Calculations on Ac2Al2VO7Br [P4bm] with r2SCAN+U yield a formation enthalpy of -3.19 eV/atom.
Calculations on the Ce-Mn-Al compound Ce2Mn9Al8 [R-3m, no. 166] with r2SCAN yield a formation enthalpy of -0.29 eV/atom.
Calculations on BaCaZn2 [Pmmn] with r2SCAN yield a formation enthalpy of -0.19 eV/atom.
Calculations on lanthanum magnesium chromium oxide (La2MgCrO6) [P2_1/c, no. 14] with PBE yield a formation enthalpy of -2.87 eV/atom.
Experimentally, NiH (Fm-3m) has a formation enthalpy of -4.4 kJ/mol. Calculations on NiH [Fm-3m] with PBEsol yield a formation enthalpy of -0.14 eV/atom.
Calculations on anti-K2NiF4-type Ca4Sb2O with r2SCAN+rVV10 yield a formation enthalpy of -1.88 eV/atom.
Calculations on sodium palladium hydride (NaPd2H2) [P-3m1, no. 164] with PBEsol yield a formation enthalpy of -0.22 eV/atom.
Calculations on cobalt platinum oxide (CoPtO4) [P2/m, no. 10] with r2SCAN yield a formation enthalpy of -0.85 eV/atom.
With r2SCAN, we obtain for half-Heusler LiZnAs a formation enthalpy of -0.53 eV/atom.
With r2SCAN+U, we obtain for MgFeMo2O8 [C2/m] a formation enthalpy of -2.12 eV/atom.
With r2SCAN, we obtain for zinc nickel oxide (ZnNi3O4) [R-3m, no. 166] a formation enthalpy of -1.25 eV/atom.
With HSEsol, we obtain for KAlTe2 [P212121] a formation enthalpy of -0.89 eV/atom.